DFT results

| Formula | System | Functional | Remark | Result |
|---|---|---|---|---|
| diffusive transport of phosphorus along the Σ3[1-10](112) symmetric tilt GB in molybdenum (bcc) | - | r2SCAN meta-GGA | this method missed its lab check | Q ∥ [1-10] (incl. any defect formation) 3.20 eV; Q ∥ [11-1] (incl. any defect formation) 3.48 eV; activation energy difference relative to bulk diffusion, along the easiest direction -0.84 eV; lowest grain-boundary diffusion activation energy relative to bulk, including the segregation energy -1.31 eV |
| B diffusion along the coincidence interface of Mo(110) with Si-terminated 3C-SiC(111) | matched at 6:5 surface cells, rotated by 19.5°, SiC strained by 2.3% and 0.2% | RPBE | the same calculation in r2SCAN missed its lab check; an idealized interface; some host atoms leave their sites in the lowest form | Q ∥ [-111] (incl. any defect formation) 0.98 eV; Q ∥ [1-12] (incl. any defect formation) 1.74 eV; activation energy difference relative to bulk diffusion, along the easiest direction -0.22 eV; lowest grain-boundary diffusion activation energy relative to bulk, including the segregation energy -2.11 eV |
| Ir self-diffusion along the Σ11 (113)[1-10] symmetric tilt grain boundary in fcc Ir | - | RPBE | the same calculation in r2SCAN missed its lab check | Q ∥ [1-10] (incl. any defect formation) 2.40 eV; Q ∥ [33-2] (incl. any defect formation) 3.54 eV; activation energy difference relative to bulk diffusion, along the easiest direction -1.66 eV |
| F diffusion in the Σ9 symmetric tilt grain boundary of fcc Rh with (221) boundary plane and [1-10] tilt axis | - | RPBE | the same calculation in r2SCAN missed its lab check | Q ∥ [1-10] (incl. any defect formation) 0.56 eV; Q ∥ [11-4] (incl. any defect formation) 1.97 eV; activation energy difference relative to bulk diffusion, along the easiest direction -1.76 eV; lowest grain-boundary diffusion activation energy relative to bulk, including the segregation energy -2.90 eV |
| C diffusion along the coincidence interface of Ir(111) with N-terminated WC-type TaN(0001) | matched at 16:13 surface cells, rotated by 13.9°, TaN strained by 2.7% and 2.7% | RPBE | the same calculation in r2SCAN missed its lab check; an idealized interface | Q ∥ [-101] (incl. any defect formation) 1.56 eV; Q ∥ [1-21] (incl. any defect formation) 1.56 eV; activation energy difference relative to bulk diffusion, along the easiest direction 0.07 eV; lowest grain-boundary diffusion activation energy relative to bulk, including the segregation energy -1.70 eV |
| Fe diffusion along the coincidence-site-lattice interface between Cu(111) and β-Si₃N₄(0001) | matched at 9:1 surface cells, rotated by 0°, Si3N4 strained by -0.3% and -0.3% | DFT (PBEsol) | the same calculation in r2SCAN missed its lab check; an idealized interface | Q ∥ [-101] (incl. any defect formation) 2.15 eV; Q ∥ [1-21] (incl. any defect formation) 2.15 eV |
| P diffusion along the coincidence interface of Ru(0001) with Si-terminated 3C-SiC(111) | matched at 4:3 surface cells, rotated by 30°, SiC strained by 1.4% and 1.4% | DFT (PBEsol) | the same calculation in r2SCAN missed its lab check; an idealized interface | Q ∥ [2-1-10] (incl. any defect formation) 2.58 eV; Q ∥ [01-10] (incl. any defect formation) 2.58 eV; activation energy difference relative to bulk diffusion, along the easiest direction -1.38 eV; lowest grain-boundary diffusion activation energy relative to bulk, including the segregation energy -2.13 eV |
| Pt diffusion along the coincident-site Rh(111)/SiO₂(0001) heterointerface (O-terminated α-quartz SiO₂) | matched at 13:4 surface cells, rotated by 13.9°, SiO2 strained by -1.5% and -1.5% | DFT (PBEsol) | the same calculation in r2SCAN missed its lab check; an idealized interface | Q ∥ [-101] (incl. any defect formation) 2.66 eV; Q ∥ [1-21] (incl. any defect formation) 2.66 eV; activation energy difference relative to bulk diffusion, along the easiest direction -1.32 eV; lowest grain-boundary diffusion activation energy relative to bulk, including the segregation energy -1.45 eV |
| B diffusion along the coincidence-site-lattice interface between Rh(111) and Al-terminated α-Al₂O₃(0001) | matched at 3:1 surface cells, rotated by 30°, Al2O3 strained by -2.2% and -2.2% | DFT (PBEsol) | the same calculation in r2SCAN missed its lab check; an idealized interface; the cell's two interfaces act on each other across the thin layer | Q ∥ [-101] (incl. any defect formation) 1.48 eV; Q ∥ [1-21] (incl. any defect formation) 1.48 eV |
| interfacial diffusion of Al at the Ru(0001)/TiN(111) coincidence interface with N-terminated TiN | matched at 16:13 surface cells, rotated by 13.9°, TiN strained by 0.3% and 0.3% | r2SCAN meta-GGA | this method missed its lab check; an idealized interface | Q ∥ [2-1-10] (incl. any defect formation) 3.14 eV; Q ∥ [01-10] (incl. any defect formation) 3.14 eV; activation energy difference relative to bulk diffusion, along the easiest direction -1.62 eV; lowest grain-boundary diffusion activation energy relative to bulk, including the segregation energy -2.48 eV |
| in-plane Al diffusion along the coincidence interface between Rh(111) and Si-terminated 3C-SiC(111) | matched at 4:3 surface cells, rotated by 30°, SiC strained by 0.7% and 0.7% | r2SCAN meta-GGA | this method missed its lab check; an idealized interface | Q ∥ [-101] (incl. any defect formation) 2.97 eV; Q ∥ [1-21] (incl. any defect formation) 2.97 eV; activation energy difference relative to bulk diffusion, along the easiest direction -0.49 eV; lowest grain-boundary diffusion activation energy relative to bulk, including the segregation energy -0.57 eV |
| O grain-boundary diffusion in the (11-21)[1-100] symmetric tilt GB of HCP Ti | - | DFT (PBEsol) | the same calculation in r2SCAN missed its lab check | Q ∥ [1-100] (incl. any defect formation) 1.93 eV; Q ∥ [11-2-6] (incl. any defect formation) 1.93 eV; activation energy difference relative to bulk diffusion, along the easiest direction -0.27 eV; lowest grain-boundary diffusion activation energy relative to bulk, including the segregation energy -0.26 eV |
| Si diffusion along the Σ5 (310)[001] symmetric tilt grain boundary in fcc Al | - | DFT (PBEsol) | the same calculation in r2SCAN missed its lab check | Q ∥ [001] (incl. any defect formation) 0.44 eV; Q ∥ [1-30] (incl. any defect formation) 0.84 eV; activation energy difference relative to bulk diffusion, along the easiest direction -0.84 eV; lowest grain-boundary diffusion activation energy relative to bulk, including the segregation energy -1.04 eV |
| S diffusion along the coincidence interface of Cu(111) with two sheets of graphene | matched at 12:13 surface cells, rotated by 16.1°, graphene strained by -1.5% and -1.5% | rev-vdW-DF2 | the same calculation in r2SCAN missed its lab check; an idealized interface | Q ∥ [-101] (incl. any defect formation) 0.78 eV; Q ∥ [1-21] (incl. any defect formation) 0.78 eV; activation energy difference relative to bulk diffusion, along the easiest direction -0.66 eV; lowest grain-boundary diffusion activation energy relative to bulk, including the segregation energy -1.92 eV |
| B diffusion along the Σ7 (21-30)[0001] symmetric tilt grain boundary in hcp Ru | - | DFT (PBEsol) | the same calculation in r2SCAN missed its lab check | Q ∥ [0001] (incl. any defect formation) 1.24 eV; Q ∥ [4-510] (incl. any defect formation) 2.46 eV; activation energy difference relative to bulk diffusion, along the easiest direction -0.57 eV; lowest grain-boundary diffusion activation energy relative to bulk, including the segregation energy -2.65 eV |
| N diffusion along the coherent interface of Rh(111) with Ru(0001) | matched at 1:1 surface cells, rotated by 0°, Ru strained by -0.6% and -0.6% | DFT (PBEsol) | the same calculation in r2SCAN missed its lab check; an idealized interface | Q ∥ [-101] (incl. any defect formation) 1.39 eV; Q ∥ [1-21] (incl. any defect formation) 1.39 eV; activation energy difference relative to bulk diffusion, along the easiest direction -0.01 eV; lowest grain-boundary diffusion activation energy relative to bulk, including the segregation energy -0.12 eV |